DFT results

Within HISS, MgPbSSe in C2/m, #12 is found to have a hole mass (harmonic mean over directions) of 0.517 m_e, a shear modulus (Hill average) of 29.44 GPa, a Young's modulus (Hill average) of 76.33 GPa, a Poisson's ratio (Hill average) of 0.297, a longitudinal speed of sound in a polycrystal of 4.076 km/s and a transverse speed of sound in a polycrystal of 2.192 km/s.

ScIn4N5 in I-4m2, #119 was studied in DFT (PBEsol) (remark: doubtful: the gap is so narrow that the bands may be inverted), where its hole mass (harmonic mean over directions) equals 0.553 m_e.

Within DFT-LDA, Ga2Al3P3Sb2 in Imm2 is found to have a hole mass (harmonic mean over directions) of 0.196 m_e.

RhAlI6 in C2, #5 was studied in vdW-DF3-opt2 (remark: doubtful), where its hole mass (harmonic mean over directions) equals 1.570 m_e.

AlB2PAs2 in Imm2 was studied in WC, where its hole mass (harmonic mean over directions) equals 0.264 m_e.

BeMg4Se5 in I-4, #82 was studied in DFT (PBEsol), where its hole mass (harmonic mean over directions) equals 0.464 m_e, its shear modulus (Hill average) equals 19.23 GPa, its Young's modulus (Hill average) equals 51.43 GPa, its elastic constant C11 equals 73.35 GPa and its elastic constant C12 equals 39.01 GPa.

BeZnHgTe3 in Cc, #9 was studied in DFT (r2SCAN), where its hole mass (harmonic mean over directions) equals 0.272 m_e.

Within SCAN+rVV10, Cs4Na4PoTe3 in I4mm, #107 is found to have a hole mass (harmonic mean over directions) of 0.925 m_e.